First-principles data

Within DFT (r2SCAN), Ca2NbO3N (Cmc21) is found to have a B of 107 GPa.
Within DFT (r2SCAN), BaSc₂(P₂O₇)₂ (P-1) is found to have a B of 45.0 GPa.